| Crystal | Symmetry | Theory | Result | observed |
|---|---|---|---|---|
| hexagonal close-packed yttrium | - | r2SCAN meta-GGA | calculated density 4.38 g/cm^3; decomposition energy ΔEd (compound minus competing phases) 0 meV atom⁻¹; cohesive energy per atom 4.12 eV atom⁻¹; total density of states (TDOS) at EF 0.86 per eV per atom | density 4.472 g/cm³ (hcp), cohesive energy 422 kJ/mol (sublimation enthalpy) |
| orthorhombic PdSe2 | Pbca | r2SCAN+rVV10 | calculated density 6.69 g/cm^3; decomposition energy ΔEd (compound minus competing phases) 9 meV atom⁻¹; cohesive energy per atom 3.60 eV atom⁻¹ | density 6.77 g/cm³ (distorted pyrite-type orthorhombic) |
| Ba4SnS5 | I4/m | r2SCAN+rVV10 | calculated density 4.43 g/cm^3; decomposition energy ΔEd (compound minus competing phases) 63 meV atom⁻¹; cohesive energy per atom 4.79 eV atom⁻¹ | - |
| Mn2Ga5 | P4/mbm | r2SCAN meta-GGA | calculated density 7.32 g/cm^3; decomposition energy ΔEd (compound minus competing phases) 18 meV atom⁻¹; cohesive energy per atom 3.10 eV atom⁻¹; total density of states (TDOS) at EF 0.35 per eV per atom | - |
| Sc3ReO | C2/m | r2SCAN meta-GGA | calculated density 6.91 g/cm^3; decomposition energy ΔEd (compound minus competing phases) 21 meV atom⁻¹; cohesive energy per atom 5.87 eV atom⁻¹; total density of states (TDOS) at EF 0.54 per eV per atom | - |
| Pt3TlAs | P4mm | r2SCAN meta-GGA | calculated density 15.18 g/cm^3; decomposition energy ΔEd (compound minus competing phases) -33 meV atom⁻¹; cohesive energy per atom 4.69 eV atom⁻¹; total density of states (TDOS) at EF 0.18 per eV per atom | - |
| RbYMnWO6 | P21 | r2SCAN+U | calculated density 5.97 g/cm^3; decomposition energy ΔEd (compound minus competing phases) 27 meV atom⁻¹ | - |
| LaCrOS2 | Pnma | r2SCAN meta-GGA | calculated density 5.09 g/cm^3; decomposition energy ΔEd (compound minus competing phases) -26 meV atom⁻¹; cohesive energy per atom 5.52 eV atom⁻¹ | - |
| Sc4RuAl3 | P4/mmm | r2SCAN meta-GGA | calculated density 4.06 g/cm^3; decomposition energy ΔEd (compound minus competing phases) 2 meV atom⁻¹; cohesive energy per atom 4.71 eV atom⁻¹; total density of states (TDOS) at EF 0.33 per eV per atom | - |
| NbSi | Pnma | r2SCAN meta-GGA | calculated density 6.54 g/cm^3; decomposition energy ΔEd (compound minus competing phases) 59 meV atom⁻¹; cohesive energy per atom 6.13 eV atom⁻¹; total density of states (TDOS) at EF 0.54 per eV per atom | - |
| AcIr3Ga2 | P6/mmm | r2SCAN meta-GGA | calculated density 14.38 g/cm^3; decomposition energy ΔEd (compound minus competing phases) -63 meV atom⁻¹; cohesive energy per atom 5.81 eV atom⁻¹; total density of states (TDOS) at EF 0.52 per eV per atom | - |
| wurtzite aluminum nitride | P63mc | r2SCAN meta-GGA | calculated density 3.28 g/cm^3; decomposition energy ΔEd (compound minus competing phases) -1634 meV atom⁻¹; cohesive energy per atom 5.83 eV atom⁻¹ | density 3.25 g/cm³ (wurtzite, 300 K), cohesive energy 267.8 kcal/mol |